{"formula": "Cr4OF11", "sg": "C2, no. 5", "xc": "r²SCAN+U", "calculated band-gap energy [eV]": 1.06}
{"formula": "CuBa2NaO4", "sg": "P4/mmm, no. 123", "xc": "r2SCAN", "calculated minimum direct band gap [eV]": 1.18}